LDA run on tungsten molybdenum rhenium sulfide W₂MoReS₈ (Pmm2) finished: DOS within ~0.4 eV of E_F = 0.229 states/eV per atom
optB88-vdW run on SnSi3Ge4 (C2), Ga substituting for Si (site 3 of 3), 1 in 12 (remark: doubtful: it includes the strain energy of another functional's geometry) finished: energy of substitution = -0.10 eV